Within HSE06 on r2SCAN geometries, an In atom (bonded to 5 O; 3.84 Å from the defect) at an O vacancy holding one H (charge -1; as H on metal; the missing O was bonded to 3 In; nearest metals In at 1.8 Å, In at 2.0 Å, In at 3.0 Å, In at 3.5 Å and Zn at 3.5 Å) in a-InZnO (In:Zn = 2:1) (remark: such values missed their lab check, which had only other elements; a learned potential made the glass; it may ionize in a larger cell; metals trap two of the electrons, and in HSE06 such forms are almost never as stable as charge +1; includes a lasting rearrangement of the glass) is found to have a quadrupole coupling C_Q of ¹¹⁵In of 85 MHz.

An In atom (bonded to 6 O; 3.67 Å from the defect) at an O vacancy (charge +2; the missing O was bonded to 1 In and 2 Zn; nearest metals Zn at 2.0 Å, Zn at 2.1 Å, In at 2.3 Å, Zn at 3.2 Å and In at 3.6 Å) in a-InZnO (In:Zn = 5:1) was studied in r2SCAN meta-GGA (remark: such values missed their lab check, which had only other elements; a learned potential made the glass), where its quadrupole coupling C_Q of ¹¹⁵In equals 215 MHz and its field-gradient asymmetry η equals 0.47.

An In atom (bonded to 6 O at 2.14 to 2.26 Å) in amorphous indium gallium zinc oxide with an atomic ratio of In:Ga:Zn = 3:1:1 (melt-quench model no. 6, without defects) was studied in r2SCAN meta-GGA (remark: such values missed their lab check, which had only other elements; a learned potential made the glass; the sign means little, as η is near 1), where its quadrupole coupling C_Q of ¹¹⁵In equals -183 MHz and its field-gradient asymmetry η equals 0.95.

Within HSE06 on r2SCAN geometries, an In atom (bonded to 5 O at 2.08 to 2.25 Å) in amorphous indium gallium zinc oxide with an atomic ratio of In:Ga:Zn = 2:3:1 (melt-quench model no. 5, without defects) (remark: such values missed their lab check, which had only other elements; a learned potential made the glass) is found to have a quadrupole coupling C_Q of ¹¹⁵In of -272 MHz.

Within r2SCAN meta-GGA, an In atom (bonded to 6 O at 2.10 to 2.45 Å) in amorphous In-Ga oxide (In:Ga = 2:1) (defect-free, quenched sample 7) (remark: such values missed their lab check, which had only other elements; a learned potential made the glass) is found to have a quadrupole coupling C_Q of ¹¹⁵In of 221 MHz and a field-gradient asymmetry η of 0.66.

Within HSE06 on r2SCAN geometries, an In atom (bonded to 5 O; 3.62 Å from the defect) at an O vacancy holding two H (charge 0; as two H on metals; the missing O was bonded to 2 Ga and 1 Zn; nearest metals Ga at 1.6 Å, Ga at 2.1 Å, Zn at 2.1 Å, Ga at 3.2 Å and In at 3.5 Å) in amorphous indium gallium zinc oxide with an atomic ratio of In:Ga:Zn = 10:1:1 (remark: such values missed their lab check, which had only other elements; a learned potential made the glass; includes a lasting rearrangement of the glass) is found to have a quadrupole coupling C_Q of ¹¹⁵In of -282 MHz.

An In atom (bonded to 6 O at 2.09 to 2.34 Å) in am-In₂O₃ (melt-quench model no. 6, without defects) was studied in HSE06 on r2SCAN geometries (remark: such values missed their lab check, which had only other elements; a learned potential made the glass), where its quadrupole coupling C_Q of ¹¹⁵In equals 172 MHz.